Simulation summary

formula & method & remark & net magnetic moment per magnetic atom with unconstrained spin directions [μ_B] & magnetization allowing for noncollinear spins [T] \\
\hline
hexagonal TbMnO3 & r²SCAN & 4f moments left out & 0.00 & 0.00 \\